{"formula": "a free-standing (-111) film of 6 cation layers cut from monoclinic (P21/c) HfO2", "case": "bare, doped with 1 Nb for Hf and 1 N for O per 44 Å² cell, dopants in the second cation layer", "xc": "r2SCAN+rVV10", "remark": "this method missed its lab check", "segregation energy from the film's middle (negative if favorable) [eV per Nb]": -0.154}